{"formula": "CHF3/InP(110) adsorption system with a bare substrate", "case": "not dissociated, surface concentration 0.68E14 cm-2", "xc": "r2SCAN+rVV10", "shortest interfacial F-In bond, adsorbate F to substrate In [angstrom]": 2.65, "largest C-F bond length change, adsorbed minus free molecule [angstrom]": 0.031, "largest C-H bond length change, adsorbed minus free molecule [angstrom]": -0.001}